Computed values

An O atom (bonded to 3 In and 1 Ga; to 2 In and 2 Ga without the defect; 3.59 Å from the defect) at an O vacancy holding one H (charge +1; as H on metal; the missing O was bonded to 2 In and 2 Ga; nearest metals Ga at 1.9 Å, In at 2.3 Å, Ga at 2.4 Å, In at 2.5 Å and Ga at 3.4 Å) in amorphous indium-gallium oxide (3:1 In:Ga) was studied in r2SCAN (remark: not checked against measurements; a learned potential made the glass; the structure isn't a minimum in HSE06; includes a lasting rearrangement of the glass; without the cell's charged background, about 0.2 eV higher per unit of positive charge; with the core hole its sign may differ), where its initial-state O 1s binding-energy shift (relative to its element's mean in the defect-free film) equals -0.03 eV and its initial-state O 1s binding-energy shift (relative to the same atom without the defect) equals -0.28 eV.